Computed values

luzonite Ga3AlAs4 (P-43m), Rh on Al's site, an ordered alloy by hybrid DFT (HSE06) → distance from the Rh atom to its nearest neighbour, As (charge +2) 2.37 Å, displacement of the Rh atom from the lattice site (charge +2) 0.02 Å, distance from the Rh atom to its nearest neighbour, As (charge +1) 2.38 Å, displacement of the Rh atom from the lattice site (charge +1) 0.10 Å, distance from the Rh atom to its nearest neighbour, As (charge 0) 2.37 Å, displacement of the Rh atom from the lattice site (charge 0) 0.30 Å